First-principles data

zinc-blende InP (F-43m), +1.2% biaxial strain in the (110) plane; PET-MAD-S 1.6 (machine-learned potential); E(ε) − E(0) 2.831 meV atom⁻¹; average in-plane stress (σxx + σyy)/2 (tensile > 0) 1.459 GPa
Zn3S2Se (C222), +2.4% uniaxial strain along [010], other dimensions held; PET-MAD-S 1.6+D3(BJ) (machine-learned potential); E(ε) − E(0) 4.236 meV atom⁻¹; uniaxial tensile stress (negative in compression) 3.025 GPa
orthorhombic Al₄AsP₃ (Amm2), -3.6% (001) biaxial strain, out-of-plane dimension fixed; GFN1-xTB (tight binding); E(ε) − E(0) 29.67 meV atom⁻¹; average in-plane stress (σxx + σyy)/2 (tensile > 0) -6.727 GPa
trigonal As₄Si₃ (P31c), (0001) in-plane biaxial strain of -1.2%; PET-MAD-S 1.6+D3(BJ) (machine-learned potential); E(ε) − E(0) 2.391 meV atom⁻¹; average in-plane stress (σxx + σyy)/2 (tensile > 0) -1.424 GPa
Mg2GeO2Se2 (Cm), -4.5% uniaxial strain along [010]; PET-OMAD-S (machine-learned potential); E(ε) − E(0) 9.209 meV atom⁻¹; uniaxial tensile stress (negative in compression) -3.116 GPa
vacancy-ordered double perovskite Cs₂I₆Te, shear strain of +2.4% between the [110] and [001] directions; PET-OMat-S (machine-learned potential); E(ε) − E(0) 0.558 meV atom⁻¹; shear component of the stress tensor 0.141 GPa
tetragonal Fe₅MnNi₆ (P4/mmm), (001) in-plane biaxial strain of -2%; MACE-MPA-0 (machine-learned potential); E(ε) − E(0) 7.189 meV atom⁻¹; average in-plane stress (σxx + σyy)/2 (tensile > 0) -5.252 GPa
orthorhombic BaO₃Ti, +2% (100) biaxial strain, out-of-plane dimension fixed; GGA-PBEsol; E(ε) − E(0) 6.339 meV atom⁻¹; average in-plane stress (σxx + σyy)/2 (tensile > 0) 4.002 GPa
Zr2TaNbS4Se4, sheet, -0.75% biaxial strain in its plane; GGA-PBEsol; E(ε) − E(0) 1.490 meV atom⁻¹; average in-plane stress (tensile positive) -0.776 N/m
rhombohedral O₃SnSr (R-3), -3% [0001] uniaxial strain; LAK; E(ε) − E(0) 6.355 meV atom⁻¹; uniaxial tensile stress (negative in compression) -4.162 GPa
monoclinic Hg₆O₇Si₂ (C2/m), (010) in-plane biaxial strain of +1%; MACE-MPA-0 (machine-learned potential); E(ε) − E(0) 1.677 meV atom⁻¹; average in-plane stress (σxx + σyy)/2 (tensile > 0) 1.464 GPa
SnGe3Se4 (C2/m), +1% biaxial strain in the (001) plane; PET-OMat-S (machine-learned potential); E(ε) − E(0) 1.383 meV atom⁻¹; average in-plane stress (σxx + σyy)/2 (tensile > 0) 0.895 GPa
tetragonal Ba₂O₆TiZr (P4/mmm), (100) in-plane biaxial strain of -1.6%; rigid-ion Morse (force field); E(ε) − E(0) 7.973 meV atom⁻¹; average in-plane stress (σxx + σyy)/2 (tensile > 0) -5.949 GPa
monoclinic Cd₈SSe₇ (Pm), shear strain of +4.5% between the [100] and [010] directions; Stillinger-Weber (force field); E(ε) − E(0) 5.412 meV atom⁻¹; shear component of the stress tensor 1.409 GPa
InGa3Te4 (P3m1), +1.5% uniaxial strain along [1-100], other dimensions held; SevenNet-l3i5+D3(BJ) (machine-learned potential); E(ε) − E(0) 1.285 meV atom⁻¹; uniaxial tensile stress (negative in compression) 0.873 GPa
Pt8GeSi7 (Pm), -2.25% biaxial strain in the (010) plane, other dimensions held; PET-OMat-S (machine-learned potential); E(ε) − E(0) 19.20 meV atom⁻¹; average in-plane stress (σxx + σyy)/2 (tensile > 0) -9.435 GPa